Calculated properties

Q: What does Stillinger-Weber (force field) give for ordered Hg$_{0.4}$Zn$_{0.6}$S$_{0.6}$Se$_{0.4}$ (No. 160) (remark: without LO-TO splitting)?
A: The highest zone-center phonon is 447 cm⁻¹.

Task: estimate the PET-OMat-S (machine-learned potential) result for TaP (No. 187).
Answer: shear modulus (Hill average) 126.6 GPa, Young's modulus (Hill average) 312.9 GPa, elastic constant C11 291.2 GPa, elastic constant C12 123.2 GPa, elastic constant C13 135.8 GPa and elastic constant C33 439.3 GPa

Task: estimate the MACE-MPA-0 (machine-learned potential) result for As1 Br1 Mg2 (R-3m).
Answer: formation energy -0.9 eV per atom

Q: What does DFT-PBE give for VAsBr (No. 65) (P = 4 GPa)?
A: The magnetic moment is 0.0 μB per atom.

Task: estimate the PBE+rVV10L result for a free-standing 2D crystal of SnSSe (remark: without LO-TO splitting).
Answer: highest zone-center phonon 324 cm⁻¹

Task: estimate the MACE-MPA-0 (machine-learned potential) result for LaLuAl$_{2}$O$_{6}$ (No. 123).
Answer: volume 10 Å³ per atom

Q: What does DFT-PBEsol give for Ti$_{4}$ZnSiC$_{2}$ (No. 187)?
A: The density of states within about 0.2 eV of the Fermi level is 0.486 states/eV per atom.

Task: estimate the DFT-PBE result for Ag$_{2}$CuSn (No. 6) (under uniaxial strain of +3.6% in the [010] direction, other dimensions fixed) (remark: doubtful).
Answer: energy relative to the unstrained cell 7.130 meV/atom